DFT results

* SnTiS₂Se₂ [P3m1], -0.5% biaxial strain parallel to (0001): rVV10 cell volume per atom 23.2 Å³/atom
* Hg₄SeTe₃ [P4̄m2]: MACE-MPA-0 (machine-learned potential) cell volume per atom 35.6 Å³/atom